DFT (r2SCAN) run on cubic Co₃Si [Pm3̄m, no. 221] finished: DOS near E_F (about ±0.2 eV) = 0.796 states/eV per atom, average v_F = 3.421 10⁵ m/s, spin polarization near the Fermi level = -44.31 %, largest atomic spin magnetic moment = 1.580 μB
SevenNet-l3i5 (machine-learned potential) run on cubic Fe₇Mn [Fm3̄m, no. 225] finished: aggregate compressional wave velocity V_P = 4.784 km s⁻¹, transverse sound velocity v_t of the polycrystalline aggregate = 2.692 km s⁻¹, θ_D from elastic constants = 403.7 K
HISS run on BeAl2Te3Se [P1], +1.5% uniaxial strain along [100] finished: theoretical direct band gap = 2.713 eV
rev-vdW-DF2 run on rock-salt ZrC [Fm3̄m, no. 225], +2% uniaxial deformation along [111] (remark: without LO-TO splitting) finished: highest phonon wavenumber at q = 0 (without LO–TO splitting) = 431 cm^-1 [measured: unstrained ZrC (Fm-3m): zone-centre TO phonon 13 THz, or 434 cm⁻¹ (zone-centre optical mode, TO and LO not distinguished)]
HSE06+D3(BJ) run on tellurantimony (Sb₂Te₃), under +2.4% shear between [11̄00] and [112̄0] finished: strain energy = 2.522 meV atom⁻¹, shearing stress = 1.015 GPa
M11-L run on LiAgSc2Te4 [I-4] finished: theoretical direct band gap = 2.141 eV
DFT (r2SCAN) run on monoclinic NbYO₄ [P2/c, no. 13], P = 7.5 GPa finished: lowest optical phonon frequency at Γ (imaginary shown as negative) = 148.8 cm^-1, orientationally averaged electronic relative permittivity ε_r,∞ = 4.615, static refractive index n(0) averaged over directions = 2.148
DFT (PBEsol) run on tetragonal IrTiSr [P4/nmm, no. 129] finished: DOS near E_F (about ±0.2 eV) = 1.101 states/eV per atom, polarization-averaged intraband plasma energy = 2.550 eV, bare in-plane plasma frequency ω_p,ab = 3.007 eV, bare c-axis plasma frequency ω_p,c = 1.196 eV, ρ_0λ averaged over transport directions = 20.26 10⁻¹⁶ Ω m², ρ_0λ within the basal plane = 14.90 10⁻¹⁶ Ω m²